Computed values

crystal & case & theory & remark & site-averaged initial-state O 1s CLBE shift relative to the same sites without the defect [eV] \\
\hline
amorphous InGaZnO$_{4}$ & 12 O atoms (those within 4 Å of the defect) at interstitial H (charge -1; as H on metal; nearest metals Ga at 1.7 Å, Zn at 1.7 Å, Zn at 2.8 Å, Ga at 3.1 Å and Zn at 3.2 Å) & r²SCAN & not checked against measurements; a learned potential made the glass; usually not the lowest form at this charge; without the cell's charged background, about 0.2 eV higher per unit of positive charge & -0.12 \\